Computed values

1. Ca2IrB10 (space group Pbam): r2SCAN elastic constant (C11) 320 GPa, elastic constant (C12) 143 GPa, elastic constant (C13) 61.9 GPa, elastic constant (C22) 337 GPa, elastic constant (C23) 49.1 GPa, elastic constant (C33) 392 GPa
2. Sc2Co12As7 (space group P-6): r2SCAN elastic constant (C11) 295 GPa, elastic constant (C12) 138 GPa, elastic constant (C13) 117 GPa, elastic constant (C33) 247 GPa, elastic constant (C44) 76.6 GPa